First-principles data

Formula  Case  Method  Remark  Excess normal force per unit width per face along the 5.27 Å cell edge (positive in tension) [N/m]  Excess in-plane normal force per unit width per face perpendicular to the 5.27 Å cell edge (positive in tension) [N/m]  Magnitude of the excess stress σ$_{xy}$ per face (x along the 5.27 Å cell edge) [N/m]
a free-standing (011) film of 8 cation layers cut from polar orthorhombic (Pca21) ZrO2  polar axis c, with 1 HF taken up on each face per 38 Å² cell  r²SCAN+rVV10  not checked against measurements; includes the effect of the field from its faces' net charge; it may have no barrier to the lower form; only metastable  -1.04  0.65  0.13